Simulation summary

We ran transition-state theory on optB88-vdW//r²SCAN+rVV10 (no better than guessing on published processes) on the initial uptake of Mo(CO)6 after the inhibitor acetylacetone (enol) (100 Pa; a full layer wherever it stays) on bare W(110) versus amorphous Si3N4 with 4.3 NH2 and 4.3 NH per nm² (precursor at 10 Pa) (remark: r2SCAN+rVV10 missed its lab check on sticking probabilities; first steps on ideal surfaces, not a film's selectivity; one patch of a glass that a learned potential made; the slab has a lower form; this approach missed its lab check on selectivity; uptake on W(110) is rough) and found that its log10[uptake rate on W(110) / uptake rate on Si₃N₄] at 150 °C is -13.9, its log10[uptake rate on W(110) / uptake rate on Si₃N₄] at 250 °C is -11.9 and its log10[uptake rate on W(110) / uptake rate on Si₃N₄] at 350 °C is -10.5.